O_i in X1-lanthanum oxyorthosilicate was studied in r2SCAN with HSE06 band edges, where its zero-phonon line energy E_ZPL for capture of a hole by the defect with charge -1 equals 3.16 eV, its reorganisation energy λ for hole capture by a centre of charge -1 equals 2.43 eV, its mean phonon energy Eph for capture of a hole by the -1 charge state equals 34 meV, its S (Huang–Rhys, lower bound) for h⁺ capture at q = -1 equals 71.9 and its classical energy barrier for hole capture by multiphonon emission at charge -1 equals 0.06 eV.
Within r2SCAN+U, the (11-1) facet of SrV(PO4)2 [C2/m] (terminated by O over half a plane of Sr and PO, from the bulk band edges) is found to have an electron affinity (EA) of 5.35 eV.
Within r2SCAN, a chemically disordered alloy of B0.927Ga0.073As [F-43m] is found to have a mixing energy of 52.4 meV per atom, a solid-solution interaction parameter W of 1.553 eV per shared site, a mass density of 5.24 g/cm^3 and a deviation from Vegard's law, (V − V_Vegard)/V_Vegard of 0.1 %.
N on Al's site in Al17O21N3 [P1] (site 1a at 0.74 0.37 0.51, in the growth that favours it most) was studied in r2SCAN with HSE06 band edges (remark: further charges may be stable), where its defect formation energy at the valence band maximum (q = +1) equals 5.77 eV, its defect formation energy at the valence band maximum (q = 0) equals 6.85 eV, its defect formation energy at the valence band maximum (q = -1) equals 10.09 eV, its defect formation energy at the valence band maximum (q = -2) equals 13.86 eV, its defect formation energy at the valence band maximum (q = -3) equals 17.71 eV and its defect formation energy at the valence band maximum (q = -4) equals 23.34 eV.